Computed values

| Crystal | Symmetry | Functional | Result | measured |
|---|---|---|---|---|
| monoclinic SrTi₃O₄ | P2₁, monoclinic | r²SCAN+U | volumetric mass density 4.83 g/cc; signed distance to the hull of all other phases (positive above) 122 meV/atom | - |
| orthorhombic Co₅Pd₃ | Pmmm, orthorhombic | r2SCAN | volumetric mass density 10.22 g/cc; signed distance to the hull of all other phases (positive above) 11 meV/atom; cohesion energy 4.49 eV atom⁻¹; DOS at EF 0.78 per eV per atom | - |
| hexagonal Cr₂Ga₂C | P6₃/mmc, hexagonal | r2SCAN | volumetric mass density 6.76 g/cc; signed distance to the hull of all other phases (positive above) 30 meV/atom; cohesion energy 4.12 eV atom⁻¹; DOS at EF 0.50 per eV per atom | - |
| rhombohedral Ru₂Be₁₇ | R-3m, rhombohedral | r2SCAN | volumetric mass density 3.76 g/cc; signed distance to the hull of all other phases (positive above) 16 meV/atom; cohesion energy 4.25 eV atom⁻¹; DOS at EF 0.17 per eV per atom | Ru2Be17 (phase not stated): density = 3.54 g/cm³ (X-ray density) |